Q: What does PBE+U give for Mg2MnAs2O8 (P2_1/c)?
A: The unit-cell edge length a is 5.384 Å, the length of lattice vector b is 8.673 Å, the unit cell dimension c is 9.260 Å and the β angle of the conventional unit cell is 119.9 °.

Task: estimate the PBE result for the barium hafnium titanium oxide Ba3HfTi2O9 (P4mm).
Answer: unit-cell edge length a 4.096 Å, unit cell dimension c 12.33 Å, crystallographic density D_x 6.666 g/cc and avg. NN distance r_NN 2.166 Å